First-principles data

At the r²SCAN+rVV10 shifted to the HSE06 gap level, monoclinic K₂LiTl₃Cl₆ (C2/m) shows a refractive index n along [100] at λ = 589 nm of 1.91, a b-axis refractive index at 589 nm of 1.91 and a n(589 nm, E ⊥ ab) of 1.94. At the r²SCAN+rVV10 shifted to the HSE06 gap level, monoclinic K₂Pr₄O₂Cl₉ (P2₁/m) shows a b-axis refractive index at 589 nm of 1.80, a refractive index along a* (λ = 589 nm) of 1.83 and a refractive index n_c at 589 nm of 2.54.